First-principles data

BiSAt [P21/m, #11], +3% uniaxial strain along [100]
functional: r2SCAN+D3(BJ)
distance from astatine to the furthest atom in its first coordination sphere: 3.412 Å
mean strain normal to the load axis: -0.695 %